Calculated properties

Formula, Space group, Theory, Rigidity modulus [GPa], E-modulus [GPa]
LuNi2Be3, "P6/mmm, hexagonal", DFT (r2SCAN), 67.5, 174